First-principles data

formula & space group & system & method & result & observed \\
\hline
potassium sodium gallium arsenide (K2NaGaAs2) & No. 72 & - & r²SCAN+D3(BJ) & lowest zone-center optical phonon frequency (negative if imaginary) 80.32 1/cm & - \\
InGaSeTe & - & two-dimensional structure, isotropic in-plane strain of +2.4% & DFT (PBE) & hole eff. mass (directional harmonic avg.) 0.209 m₀ & - \\
indium gallium oxide (InGaO3) & No. 140 & at 2.5 GPa & DFT (PBEsol) & relative change in volume ΔV/V_0 -1.534 % & - \\
bixbyite In2O3 & Ia-3 & - & DFT-LDA & calculated band-gap energy 0.94 eV & band gap 2.9 eV (bixbyite) \\